When a free-standing 0.92 nm diameter [111] nanowire of Ir (Fm-3m) (31 atoms per repeat) is calculated with DFT-r2SCAN (remark: magnetic here, unlike the bulk, perhaps spuriously), the mean change in bond length after relaxation, relative to the as-cut structure is -2.0 % and the maximum internuclear distance across the wire is 8.0 angstrom.